First-principles data

gas-phase reaction ZnH(CF3) → ZnH + CF3 | a collision-limit estimate on r2SCAN-D4//PBE0-D3(BJ) (remark: not checked against measurements) | log10(k∞,max/s⁻¹) at 200 °C: -13.5 | log10(k∞,max/s⁻¹) at 300 °C: -8.1 | log10(k∞,max/s⁻¹) at 400 °C: -4.3
the gas-phase reaction Se(NHtBu)2 → Se(NHtBu) + NHtBu | a collision-limit estimate on PBE0-D3(BJ) (remark: not checked against measurements) | log10(k∞,max/s⁻¹) at 200 °C: -0.9 | log10(k∞,max/s⁻¹) at 300 °C: 3.0 | log10(k∞,max/s⁻¹) at 400 °C: 5.7
gas-phase reaction ScCp2(CF3) → ScCp2 + CF3 | a collision-limit estimate on ωB97M(2)//PBE0-D3(BJ) (remark: not checked against measurements) | log10(k∞,max/s⁻¹) at 200 °C: -17.9 | log10(k∞,max/s⁻¹) at 300 °C: -11.5 | log10(k∞,max/s⁻¹) at 400 °C: -7.0
gas-phase reaction Cr(dmamp)3 → Cr(dmamp)2 + dmamp, dmamp: 1-dimethylamino-2-methyl-2-propoxo | a collision-limit estimate on r2SCAN-D4//PBE0-D3(BJ) (remark: not checked against measurements) | log10(k∞,max/s⁻¹) at 200 °C: -7.4 | log10(k∞,max/s⁻¹) at 300 °C: -2.2 | log10(k∞,max/s⁻¹) at 400 °C: 1.5
gas-phase reaction Ba(allyl)2 → Ba(allyl) + allyl | a collision-limit estimate on r2SCAN-D4//PBE0-D3(BJ) (remark: not checked against measurements) | log10(k∞,max/s⁻¹) at 200 °C: -5.9 | log10(k∞,max/s⁻¹) at 300 °C: -1.6 | log10(k∞,max/s⁻¹) at 400 °C: 1.4
gas-phase reaction MoCl5(NMe2) → MoCl5 + NMe2 | a collision-limit estimate on ωB97M-V//PBE0-D3(BJ) (remark: not checked against measurements; unsure, as CCSD(T) disagrees; spin-contaminated) | log10(k∞,max/s⁻¹) at 200 °C: 7.4 | log10(k∞,max/s⁻¹) at 300 °C: 9.5 | log10(k∞,max/s⁻¹) at 400 °C: 11.0
gas-phase reaction TiCl3(OSiMe3) → TiCl3 + OSiMe3 | a collision-limit estimate on ωB97M-V//PBE0-D3(BJ) (remark: not checked against measurements; unsure, as CCSD(T) disagrees) | log10(k∞,max/s⁻¹) at 200 °C: -30.7 | log10(k∞,max/s⁻¹) at 300 °C: -22.1 | log10(k∞,max/s⁻¹) at 400 °C: -16.0
gas-phase reaction AgI → Ag + I | a collision-limit estimate on PBE0-D3(BJ) (remark: not checked against measurements) | log10(k∞,max/s⁻¹) at 200 °C: -11.0 | log10(k∞,max/s⁻¹) at 300 °C: -6.6 | log10(k∞,max/s⁻¹) at 400 °C: -3.5
the gas-phase reaction Pt(CO)2 → Pt(CO) + CO | a collision-limit estimate on PBE0-D3(BJ) (remark: not checked against measurements) | log10(k∞,max/s⁻¹) at 200 °C: -6.5 | log10(k∞,max/s⁻¹) at 300 °C: -2.4 | log10(k∞,max/s⁻¹) at 400 °C: 0.5
gas-phase reaction [Sn(NEtMe)2]2 → 2 Sn(NEtMe)2 | a collision-limit estimate on PBE0-D3(BJ) (remark: not checked against measurements) | log10(k∞,max/s⁻¹) at 200 °C: 6.7 | log10(k∞,max/s⁻¹) at 300 °C: 9.0 | log10(k∞,max/s⁻¹) at 400 °C: 10.6
gas-phase reaction TiCp2(NEt2)2 → TiCp2(NEt2) + NEt2 | a collision-limit estimate on ωB97M-V//PBE0-D3(BJ) (remark: not checked against measurements) | log10(k∞,max/s⁻¹) at 200 °C: 5.2 | log10(k∞,max/s⁻¹) at 300 °C: 7.9 | log10(k∞,max/s⁻¹) at 400 °C: 9.8
gas-phase reaction TaCl2(NMe2)3 → TaCl2(NMe2)2 + NMe2 | a collision-limit estimate on r2SCAN-D4//PBE0-D3(BJ) (remark: not checked against measurements) | log10(k∞,max/s⁻¹) at 200 °C: -9.9 | log10(k∞,max/s⁻¹) at 300 °C: -4.8 | log10(k∞,max/s⁻¹) at 400 °C: -1.2
the gas-phase reaction Os(CO)3 → Os(CO)2 + CO | a collision-limit estimate on ωB97M(2)//PBE0-D3(BJ) (remark: not checked against measurements; spin-orbit coupling is treated only roughly; a ground state's spin is unsure) | log10(k∞,max/s⁻¹) at 200 °C: -6.6 | log10(k∞,max/s⁻¹) at 300 °C: -2.6 | log10(k∞,max/s⁻¹) at 400 °C: 0.3
gas-phase reaction Pb(OEt)2 → Pb(OEt) + OEt | a collision-limit estimate on CCSD(T)//PBE0-D3(BJ) (remark: not checked against measurements) | log10(k∞,max/s⁻¹) at 200 °C: -11.2 | log10(k∞,max/s⁻¹) at 300 °C: -5.7 | log10(k∞,max/s⁻¹) at 400 °C: -1.9
gas-phase reaction HfCl(OMe)3 → HfCl(OMe)2 + OMe | a collision-limit estimate on PBE0-D3(BJ) (remark: not checked against measurements) | log10(k∞,max/s⁻¹) at 200 °C: -32.8 | log10(k∞,max/s⁻¹) at 300 °C: -23.7 | log10(k∞,max/s⁻¹) at 400 °C: -17.2
gas-phase reaction GeCl2(OiPr)2 → GeCl2(OiPr) + OiPr | a collision-limit estimate on ωB97M-V//PBE0-D3(BJ) (remark: not checked against measurements) | log10(k∞,max/s⁻¹) at 200 °C: -19.7 | log10(k∞,max/s⁻¹) at 300 °C: -12.7 | log10(k∞,max/s⁻¹) at 400 °C: -7.7
gas-phase reaction RhCp(C2Me2)(CO) → RhCp(CO) + butyne, C2Me2: 2-butyne, butyne: 2-butyne | a collision-limit estimate on PBE0-D3(BJ) (remark: not checked against measurements; a ground state's spin is unsure) | log10(k∞,max/s⁻¹) at 200 °C: -2.1 | log10(k∞,max/s⁻¹) at 300 °C: 1.5 | log10(k∞,max/s⁻¹) at 400 °C: 4.1
the gas-phase reaction CF2Cl2 → CFCl2 + F | a collision-limit estimate on ωB97M(2)//PBE0-D3(BJ) (remark: not checked against measurements) | log10(k∞,max/s⁻¹) at 200 °C: -34.5 | log10(k∞,max/s⁻¹) at 300 °C: -25.4 | log10(k∞,max/s⁻¹) at 400 °C: -18.9
the gas-phase reaction Bi(SiMe3)3 → Bi(SiMe3)2 + SiMe3 | a collision-limit estimate on r2SCAN-D4//PBE0-D3(BJ) (remark: not checked against measurements) | log10(k∞,max/s⁻¹) at 200 °C: -3.5 | log10(k∞,max/s⁻¹) at 300 °C: 0.7 | log10(k∞,max/s⁻¹) at 400 °C: 3.6
gas-phase reaction GeMe3(SiH3) → GeMe2(SiH3) + Me | a collision-limit estimate on PBE0-D3(BJ) (remark: not checked against measurements) | log10(k∞,max/s⁻¹) at 200 °C: -15.7 | log10(k∞,max/s⁻¹) at 300 °C: -9.7 | log10(k∞,max/s⁻¹) at 400 °C: -5.5
gas-phase reaction TiCp(OtBu)3 → TiCp(OtBu)2 + OtBu | a collision-limit estimate on r2SCAN-D4//PBE0-D3(BJ) (remark: not checked against measurements) | log10(k∞,max/s⁻¹) at 200 °C: -18.8 | log10(k∞,max/s⁻¹) at 300 °C: -11.9 | log10(k∞,max/s⁻¹) at 400 °C: -7.0
gas-phase reaction B(SiMe3)Cl2 → BCl2 + SiMe3 | a collision-limit estimate on CCSD(T)//PBE0-D3(BJ) (remark: not checked against measurements) | log10(k∞,max/s⁻¹) at 200 °C: -22.8 | log10(k∞,max/s⁻¹) at 300 °C: -15.6 | log10(k∞,max/s⁻¹) at 400 °C: -10.6
gas-phase reaction NbCl2 → NbCl + Cl | a collision-limit estimate on ωB97M(2)//PBE0-D3(BJ) (remark: not checked against measurements) | log10(k∞,max/s⁻¹) at 200 °C: -39.2 | log10(k∞,max/s⁻¹) at 300 °C: -29.6 | log10(k∞,max/s⁻¹) at 400 °C: -22.7
the gas-phase reaction Ti(NH2)3(NMe2) → Ti(NH2)2(NMe2) + NH2 | a collision-limit estimate on CCSD(T)//PBE0-D3(BJ) (remark: not checked against measurements) | log10(k∞,max/s⁻¹) at 200 °C: -22.6 | log10(k∞,max/s⁻¹) at 300 °C: -15.5 | log10(k∞,max/s⁻¹) at 400 °C: -10.5